Within GGA-PBEsol, Ca2 F6 Sr1 [No. 139] is found to have a conduction-band effective mass of 0.56 mₑ.

Within GGA-PBEsol, a (112̄0)-oriented Al1 As3 Ga1 In1 surface [No. 156] (t_film = 6.2 Å) is found to have an E_vac − E_VBM of 5.13 eV.

Within LAK, Ge2 Hf1 O8 Si1 [No. 65] (remark: doubtful: it includes the strain energy of another functional's geometry) is found to have a formation energy from the elements of -2.56 eV/atom.

Mn substituting for Cu in Cu3Ni [Pm-3m] (8.33% Mn) was studied in GGA-PBEsol, where its near-Fermi-level density of states (DOS, window half-width ≈ 0.4 eV) equals 0.472 states/eV per atom, its degree of spin polarisation around EF equals -0.74 %, its net magnetic moment of the simulation cell (spin only) equals 4.262 μ_B and its largest local spin magnetic moment μ_spin equals 3.347 μ_B.

a (1 1 0)-oriented rock-salt magnesium selenide surface (t_film = 9.7 Å) was studied in PBEsol+D3, where its surface formation energy equals 1.11 J/m2.

CdNiS2 [P3m1] was studied in PET-OMat-S (machine-learned potential), where its bulk modulus B equals 64 GPa.

Within PET-OMat-S (machine-learned potential), Ni1 O6 Pb1 Sr1 W1 [No. 216] is found to have a VRH shear modulus G of 63.85 GPa, a Young's modulus (Voigt–Reuss–Hill average) of 166.0 GPa, an ω_max(Γ) of the simulation cell of 825.1 cm⁻¹, a polycrystalline Poisson's ratio ν (Hill average) of 0.300, an isotropic aggregate VP of 5.247 km/s and a polycrystalline transverse sound velocity of 2.804 km/s.

Br substituting for S (site 4 of 4) in ordered W₀.₂₅Mo₀.₇₅S₂ [No. 187] (1 out of 24) was studied in r²SCAN (remark: doubtful: the moment doesn't fit the electron count, so bands are partly filled on this k-mesh), where its net magnetic moment of the simulation cell (spin only) equals 0.623 μ_B and its largest local spin magnetic moment μ_spin equals 0.093 μ_B.

Within GGA-PBEsol, a neutral N monovacancy in θ-tantalum nitride (36-site supercell) (remark: doubtful) is found to have a near-Fermi-level density of states (DOS, window half-width ≈ 0.4 eV) of 0.166 states/eV per atom.

Within WC, a (0 1 0)-oriented surface of SnS (tin monosulfide) [No. 62] (t_film = 8.0 Å) is found to have an E_vac − E_VBM of 5.13 eV. Measurements on SnS (Pnma) find an ionisation energy of 4.71 eV (single crystal, 300 K, XPS).

a (0 1 0)-oriented Co1 Fe3 Ni2 surface [No. 12] (t_film = 5.4 Å) was studied in r²SCAN (remark: doubtful: it includes the strain energy of another functional's geometry), where its surface formation energy equals 2.45 J/m2.

Within r²SCAN, a neutral Si vacancy (next to 1 Ge and 3 Sn) in Sn2GeSi [P3m1] (32-atom cell) is found to have a near-Fermi-level density of states (DOS, window half-width ≈ 0.4 eV) of 0.194 states/eV per atom.